First-principles data

* Co substituting for Ru at the Σ9 (221)[1-10] symmetric tilt grain boundary in CsCl-type RuAl, 3.75 solute atoms per nm²: DFT-r2SCAN shortest Co-Al contact 2.55 angstrom, shortest Co-Ru contact 2.79 angstrom, Bader partial charge on the Co solute -0.41 e, grain boundary expansion relative to the clean boundary, measured along the boundary normal 0.01 angstrom
* CoAl (cobalt aluminide) [Pm-3m], constant hydrostatic P = −2 GPa, tension ∥ [111], other σ_ij relaxed, σ and ε referenced to the state under P alone: DFT-r2SCAN (remark: run without spin, though a magnetic state lies lower at the highest stress) d_min(Co–Al) at peak stress (neighbor pairs of the unstrained lattice) 2.44 angstrom, longest Co-Al distance at maximum stress among pairs that are neighbours in the undeformed lattice 3.06 angstrom, shortest interatomic distance d(Co–Co) at the highest stress for pairs that were neighbours before straining 3.01 angstrom, maximum Co-Co distance at maximum stress among pairs that are neighbors at zero strain 3.01 angstrom, shortest interatomic distance d(Al–Al) at the highest stress for pairs that were neighbours before straining 3.01 angstrom, maximum Al-Al distance at maximum stress among pairs that are neighbors at zero strain 3.01 angstrom